DFT results

Calculations on Ta4CoRh5 (P-1, no. 2) with r2SCAN yield a number of electrons in occupied 5d states per Ta atom of 3.8, a Ta 5d-band center vs. E_F (occupied states) of -3.10 eV, a number of electrons in occupied 3d states per Co atom of 7.8, a Co 3d-band center vs. E_F (occupied states) of -2.21 eV, a number of electrons in occupied 4d states per Rh atom of 8.2 and a Rh 4d-band center vs. E_F (occupied states) of -3.32 eV.